Computed values

rhombohedral LaAlO3 [No. 167], calcium substituting for lanthanum, in its lowest form at each charge by HSE (remark: rough, as the host's stress is far from linear; the supercell may bias an open shell's anisotropy; not checked against measurements) => slope of the formation energy with tensile biaxial strain in the (001) plane (charge 0) 32 meV/%, slope of the formation energy with tensile strain under uniaxial stress along [100] (charge 0, minimum over orientations) -50 meV/%, slope of the formation energy with tensile strain under uniaxial stress along [100] (charge 0, maximum over orientations) 40 meV/%
bixbyite In2O3 [Ia-3], Ga on In's site next to a vacancy of In, in its lowest form at each charge by HSE (remark: not checked against measurements) => slope of the formation energy with tensile biaxial strain in the (001) plane (charge -3, Fermi level at the valence band top, minimum over orientations) -35 meV/%, slope of the formation energy with tensile biaxial strain in the (001) plane (charge -3, Fermi level at the valence band top, maximum over orientations) -8 meV/%, slope of the formation energy with tensile strain under uniaxial stress along [110] (charge -3, Fermi level at the valence band top, minimum over orientations) -48 meV/%, slope of the formation energy with tensile strain under uniaxial stress along [110] (charge -3, Fermi level at the valence band top, maximum over orientations) 25 meV/%